Compound & Space group & Case & Method & Remark & Result \\
\hline
Cu$_{2}$NiCa & R3m & - & SOGGA & - & E$_{f}$ -0.01 eV/atom \\
Ga$_{3}$InSe$_{4}$I$_{4}$ & P1 & - & rVV10 & - & bulk elastic modulus 18 GPa \\
HfRu2Si & Fm-3m & - & r²SCAN & - & density 11.72 g/cc; average nearest-neighbour interatomic distance 2.660 Å; cell parameter a 6.142 Å; average distance from the Hf site to its 8 nearest neighbors 2.660 Å \\
Zn$_{2}$Cd$_{2}$CaTe$_{5}$ & R3m & -0.75% uniaxial deformation along [0001] & RS-DDH & - & calculated band gap 1.62 eV \\
Ga$_{4}$S$_{4}$TeSe & Imm2 & - & PET-OMAD-S (machine-learned potential) & - & transverse acoustic velocity v$_{T}$ in polycrystalline form 2.256 km s⁻¹; elastic-constant Debye temperature T$_{D}$ 254.1 K \\
magnesium germanium diarsenide (MgGeAs$_{2}$) & I-42d & - & GGA-PBEsol & - & calculated band gap 0.68 eV \\
TlOsOCl$_{4}$ & C2/m & (100) in-plane biaxial strain of +1% & r2SCAN+rVV10 & - & D(E) averaged from about 0.2 eV below to about 0.2 eV above E$_{F}$ 0.436 states/eV per atom; strain energy 2.411 meV per atom; mean in-plane stress (negative in compression) 1.712 GPa \\
InGeSb$_{2}$ & R-3m & - & LAK & - & E$_{f}$ 0.16 eV/atom \\
Ru2Rh2Co & Immm & - & optB88-vdW & - & magnetic moment per atom 0.18 μB per atom \\
Sn$_{5}$Se$_{3}$Te$_{2}$ & C2/m & - & GGA-PBEsol & - & E$_{f}$ -0.38 eV/atom \\
PdRb$_{2}$H$_{6}$ & Fm-3m & +0.8% uniaxial deformation along [110] & r²SCAN & - & density 3.027 g/cc; average nearest-neighbour interatomic distance 1.945 Å; smallest first-neighbour distance of palladium 1.629 Å; largest Pd–ligand distance in the first coordination shell 1.629 Å; ⟨ε$_{⊥}$⟩ -0.230 % \\
Au$_{5}$W & Cmmm & - & HSE & without LO-TO splitting & ω$_{max}$(Γ) 148 1/cm \\
Lu$_{6}$N$_{3}$S$_{2}$O & C2/m & - & r²SCAN & - & density 10.71 g/cc; average nearest-neighbour interatomic distance 2.392 Å; cell parameter a 6.004 Å; b-axis length 10.38 Å; c-axis length 6.156 Å; β (conventional cell) 108.8 ° \\
2H-CuYO$_{2}$ & - & - & MS-B86bl & - & calculated lowest direct bandgap 2.887 eV \\
Bi$_{3}$Cd$_{2}$Ca$_{2}$K$_{4}$Sb & Fmm2 & - & GGA-PBEsol & doubtful & hole eff. mass (directional harmonic avg.) 0.150 m_0 \\
SrCu2Al3 & P6/mmm & on the lattice of SrAg2Al3 & GGA-PBEsol & - & electrical resistivity at 300 K 15.0 μΩ cm \\